Computed values

Co₄Fe₄Ni₄PdPt₃ (C2/m, No. 12) by DFT (PBEsol) => formation energy -0.04 eV/atom
O₈Si₃Sn (P4̄m2, No. 115) by r2SCAN meta-GGA => formation energy -2.58 eV/atom
AgCu₂Y₆Zn₃ (I4mm, No. 107) by PET-OMAD-S (machine-learned potential) => formation energy -0.31 eV/atom
RuTa₃W₂ (P4/mmm, No. 123) by DFT (PBEsol) => formation energy -0.22 eV/atom
Al₃Ni₂PdZr₃ (P6̄2m, No. 189) by vdW-DF (remark: doubtful: it includes the strain energy of another functional's geometry) => formation energy -0.66 eV/atom
Hf₃Lu₄O₁₂ (P1̄, No. 2) by r2SCAN meta-GGA => formation energy -3.86 eV/atom
LaO₁₂SbY₆ (R3̄, No. 148) by DFT (PBEsol) => formation energy -3.26 eV/atom
Al₃MnS₈Zn₂ (R3̄m, No. 166) by BLYP (remark: doubtful: it includes the strain energy of another functional's geometry) => formation energy -0.95 eV/atom
AgCl₆CsTe (P312, No. 149) by optPBE-vdW (remark: doubtful: it includes the strain energy of another functional's geometry) => formation energy -1.07 eV/atom
BaCl₂H₂O₇ (C2/c, No. 15) by r2SCAN+D4 => formation energy -0.96 eV/atom [experiment: formation enthalpy -1066.5 kJ/mol, or -0.92113 eV/atom (298 K)]
Ge₃Hf₄Si (Pm3̄m, No. 221) by DFT (PBEsol) => formation energy -0.63 eV/atom
Hf5TiNbN7 (R3m) by r2SCAN meta-GGA => formation energy -1.78 eV/atom
Cu₂NiZn₃ (P4/mmm, No. 123) by r2SCAN meta-GGA => formation energy -0.15 eV/atom
N₄SeTeZr₄ (C2/m, No. 12) by PET-OMAD-S (machine-learned potential) => formation energy -1.66 eV/atom
GeLaMn₂Si (I4mm, No. 107) by DFT (PBEsol) => formation energy -0.52 eV/atom
AsCaCu (I4₁md, No. 109) by r2SCAN-L (remark: doubtful: it includes the strain energy of another functional's geometry) => formation energy -0.83 eV/atom
Pb8SeSTe6 (P-1) by DFT-LDA => formation energy -0.40 eV/atom
RhIr2Te6 (C2/m) by r2SCAN+D3(BJ) => formation energy -0.40 eV/atom
CuGa₃Gd (I4mm, No. 107) by DFT (PBEsol) => formation energy -0.54 eV/atom
HfP₂Sr (R3m, No. 160) by PET-MAD-S 1.6 (machine-learned potential) => formation energy -1.35 eV/atom
Ir3Co (R-3m) by MACE-MPA-0 (machine-learned potential) => formation energy 0.04 eV/atom
HgMgTe₂ (Pmn2₁, No. 31) by DFT (PBEsol) => formation energy -0.47 eV/atom
CsCuNa₂S₂ (I4/mmm, No. 139) by SevenNet-0 (machine-learned potential) => formation energy -0.92 eV/atom
Mo₃Re₂S₁₀ (Cm, No. 8), atomically thin sheet, thickness 1 layer by r2SCAN+D3(BJ) => formation energy -0.74 eV/atom